BiO(IO3) in Pca21 | r²SCAN+D4 | elastic shear modulus 36 GPa | E 91 GPa